DFT results

We ran r2SCAN and r2SCAN+rVV10 on BiSe2 (C2/m) and found that its highest polar LO phonon frequency is 199 1/cm.

We ran r2SCAN+SOC on conduction-band electrons in Al1 La3 Mg1 S7 (P6<sub>3</sub>) and found that its Seebeck coefficient S at T = 900 K and doping concentration 1e+18 cm⁻³ is -674 μV/K, its Seebeck coefficient S at T = 900 K and doping concentration 1e+19 cm⁻³ is -476 μV/K, its Seebeck coefficient S at T = 900 K and doping concentration 1e+20 cm⁻³ is -279 μV/K and its Seebeck coefficient S at T = 900 K and doping concentration 1e+21 cm⁻³ is -97 μV/K.

When Ni2 O7 Se2 (Cm) is calculated with r2SCAN+U+rVV10, the ferroelectric switching barrier (upper bound) is 113 meV/atom, the polar well depth ΔE per atom (upper bound) is 113 meV/atom and the energy of the nonpolar reference structure relative to the polar phase is 113 meV/atom.

When Hf2 N4 Zr1 (Cmcm) is calculated with r²SCAN, the optical permittivity ε<sub>opt</sub> is 10.7, the ionic dielectric constant ε<sub>ion</sub> is 48.5, the refractive index is 3.28, the optical birefringence is 0.456, the sub-bandgap reflectance is 0.283 and the electronic polarizability volume is 15.3 Å³ per formula unit.